First-principles data

We ran binary-encounter-Bethe (BEB) theory on G0W0 levels//ωB97X-D3(BJ) on gaseous IrBr(CO)2 (name: bromodicarbonyliridium) (remark: not checked against measurements) and found that its total electron impact ionisation cross-section at 70 eV is 16.0 Å², its total electron impact ionisation cross-section at 100 eV is 15.7 Å², its total electron impact ionisation cross-section at 200 eV is 12.7 Å², its total electron impact ionisation cross-section at 500 eV is 7.63 Å² and its total electron impact ionisation cross-section at 1000 eV is 4.67 Å².
We ran RPBE//r2SCAN+rVV10 on the reaction O-GaMe2* + OH → O-GaMe(CH2)* + H2O (hydrogen abstraction by a radical; following O-H* + GaMe3 → O-GaMe2* + CH4; the grafted Ga is bonded to one O and one OH of the surface) on α-cristobalite SiO2(101) with 4.9 single silanols per nm² (1.63 nm² cell) (remark: not checked against measurements) and found that its reaction energy from separated reactants to separated products is -0.78 eV, its energy of the adsorbed products relative to the separated reactants, prior to desorption is -0.70 eV and its desorption energy of the gaseous byproduct is -0.08 eV.
When a strontium-for-indium substitution in zinc-blende InP (1×10²⁰ cm⁻³ of defects in the -1 charge state, neglecting phonon-carrier scattering) is calculated with HSE06 (partly with r2SCAN force constants) + T-matrix and Boltzmann transport (remark: the same calculation in r2SCAN missed its lab check on dopants that give free carriers; the defect's scattering is probably a little low), the lattice thermal conductivity κ_L at room temperature including only the force-constant perturbation of the defect is 23.6 W m-1 K-1.
We ran r2SCAN+rVV10 on the reaction Si-H* + SiH(NMe2)3 → Si-SiH(NMe2)2* + HNMe2 (ligand exchange on a hydrogen-ended surface) on Si(111), with one H on each top Si atom (1.15 nm² cell) (remark: not checked against measurements; a higher saddle may lie on the way; the saddle covers only part of the step) and found that its energy barrier relative to the adsorbed reactants is 1.32 eV, its energy of the transition state with respect to the infinitely separated reactants is 0.81 eV, its reverse energy barrier from the product state before desorption is 0.92 eV and its effective activation barrier E_eff (maximum height of any state above any preceding state, desorption included) is 1.32 eV.
When an O atom (bonded to 3 In and 1 Zn; 3.71 Å from the defect) at an O vacancy (charge +2; the missing O was bonded to 2 In, 1 Ga and 1 Zn; nearest metals In at 2.3 Å, In at 2.3 Å, Ga at 2.3 Å, Zn at 2.4 Å and Ga at 3.6 Å) in non-crystalline In–Ga–Zn oxide with [In]:[Ga]:[Zn] = 3:2:1 is calculated with HSE06 on r2SCAN geometries (remark: such values missed their lab check; a learned potential made the glass; includes a lasting rearrangement of the glass), the ¹⁷O C_Q is 4.29 MHz.
When an N atom (in C4H12N2Sn; bonded to 2 C and Sn; accepting an H bond from O) of the adsorbed product of the step O-H* + O-Sn(NMe2)3* → (O)2Sn(NMe2)2* + HNMe2 (earlier: Sn(NMe2)4 binds at O-H and loses NMe2 as HNMe2) on hydroxylated rutile SnO2(110), with 4.7 terminal OH and 4.7 bridging OH per nm² (coverage 0.78 per nm²) is calculated with r2SCAN on r2SCAN+rVV10 geometries (remark: the product may have lower forms), the net Bader charge of the nitrogen atom in the ground state is -1.20 e, the N Bader charge (core-hole state, incl. hole charge) is -1.17 e and the core-hole-induced increase in the adsorbate's Bader electron count (overestimates CT) is 0.27.
We ran optB88-vdW//rev-vdW-DF2 on the reaction HCOOH* → CHOH* + O* on Mo(321) precovered with 3.0 (CH3)3CN per nm² (1.67 nm² cell) (remark: the same calculation in rev-vdW-DF2 missed its lab check on clean surfaces' barriers; the layer rearranges into a lower form than its reference; the layer has a lower arrangement that the search missed; counts from the reactant's rearranged layer; the search may have missed a lower arrangement of the layer) and found that its E_TS − E_IS, with the adsorbed reactant as initial state is 0.39 eV and its activation barrier for the back reaction starting from separately adsorbed products is 1.47 eV.
When HBr on p(2×2)-O/Pt(111), 0.25 ML O in fcc hollows (molecularly adsorbed at 0.94 per nm²) is calculated with r2SCAN+rVV10 (remark: at best metastable, as a reacted form is lower in r2SCAN+rVV10), the adsorbate charge state from Bader charge analysis (net charge, electron gain negative) is 0.17 e and the change in work function on adsorption (ΔΦ) is -0.47 eV.
When the reaction Ir(cyclo[CCH2CH2CHCHCH2CH2CH])(Cp)* → Ir(Cp)* + cyclo[CCH2CH2CHCHCH2CH2CH]* on Ir(100) is calculated with r2SCAN+rVV10//rev-vdW-DF2 (remark: this method puts whole depositions too far uphill; an adsorbate's ring lies on the surface, and has nearly left its metal), the Δ_rE for separately adsorbed species is -0.36 eV.
When an O atom (bonded to 1 In and 2 Ga; 1.92 Å from the defect) at interstitial H (charge +1; as a hydroxyl; nearest metals Ga at 2.2 Å, In at 2.6 Å, In at 2.6 Å, In at 2.7 Å and In at 2.7 Å) in amorphous In-Ga oxide (In:Ga = 3:1) is calculated with HSE06 on r2SCAN geometries (remark: such values missed their lab check; a learned potential made the glass), the ¹⁷O C_Q is 4.92 MHz.
We ran r2SCAN on HSE06 geometries on the complex formed by a lithium-for-gallium substitution and an interstitial lithium atom in wurtzite GaN (P63mc, #186) (charge +1, spin 1, about Cs symmetry, nucleus: Ga with 4 N at 1.91 to 1.98 Å and 1 Li at 2.63 Å, 1.98 Å from the atom with the most spin, mean of 2 alike) and found that its ⁶⁹Ga quadrupolar coupling constant C_Q is 19.0 MHz and its N↑ − N↓ in the atom's Voronoi cell is -0.006 electrons.
We ran r2SCAN on the complex formed by a vacant oxygen site and an interstitial hydrogen atom in cuprite Cu2O (q = +1) (remark: the H fills the vacancy) and found that its average Bader charge of 4 Cu atoms 1.6 Å from the defect center is 0.42 e, its QTAIM charge of a single Cu atom 3.4 Å away from the defect centre is 0.57 e, its average Bader charge of 10 Cu atoms 3.5 Å from the defect center is 0.57 e and its QTAIM charge of a single O atom 3.6 Å away from the defect centre is -1.09 e.
We ran r2SCAN on an O atom (bonded to 4 Zn; to 1 In and 3 Zn without the defect; 3.90 Å from the defect) at interstitial H (charge -1; as a hydroxyl; nearest metals Zn at 2.3 Å, Zn at 2.4 Å, Zn at 2.4 Å, In at 2.7 Å and Zn at 2.8 Å) in amorphous In-Zn oxide (In:Zn = 1:3) (remark: such values missed their lab check; a learned potential made the glass; it may ionize in a larger cell; metals trap two of the electrons, and in HSE06 such forms are almost never as stable as charge +1; includes a lasting rearrangement of the glass) and found that its ¹⁷O C_Q is -1.30 MHz and its asymmetry parameter η of the electric field gradient tensor is 0.51.
When the reaction Ru(chd)* → Ru* + chd* on Ru(10-11) (chd: 1,3-cyclohexadiene) is calculated with harmonic transition-state theory on rev-vdW-DF2 (remark: this method missed its lab check on barriers; an adsorbate's ring lies on the surface, and has nearly left its metal; DFT didn't follow the whole path), the log10(k_1/s⁻¹), forward step, T = 200 °C is 0.6, the log10(k_1/s⁻¹), forward step, T = 300 °C is 2.7 and the log10(k_1/s⁻¹), forward step, T = 400 °C is 4.2.
We ran HSE06 ΔSCF on r2SCAN geometries on the complex formed by a calcium-for-gallium substitution and an interstitial hydrogen atom in β-Ga2O3 (C2/m, #12) (charge 0, on the Ga site with 6 O at 1.94 to 2.07 Å, atom: O with 1 H at 1.01 Å, 2 Ga at 1.90 to 2.07 Å and 1 Ca at 2.32 Å, 1.0 Å from the defect) (remark: such values missed their lab check) and found that its ΔE_B(O 1s) relative to the same site in the perfect lattice is 1.66 eV and its O 1s core-level binding energy shift relative to the average over O sites in the perfect crystal is 1.43 eV.
We ran r2SCAN+rVV10 on substitutional Ti on the Ni sublattice at the NiAl(110)/bilayer graphene coincidence interface (ground-state site, one solute per 1.04 nm², 9:20 surface-cell ratio, relative rotation 30°, graphene under 0.8% and -1.2% strain) (remark: an idealized interface, with no sites tried inside the graphene) and found that its d_min(Ti-C) at the Ti solute is 2.56 Å, its d_min(Ti-Al) at the Ti solute is 2.80 Å, its d_min(Ti-Ni) at the Ti solute is 3.11 Å, its Bader charge on the Ti solute atom is 1.06 e, its Hirshfeld-partitioned magnetic moment of solute Ti is 0.98 Bohr magnetons and its site volume of the Ti solute from Voronoi tessellation is 16.5 Å^3.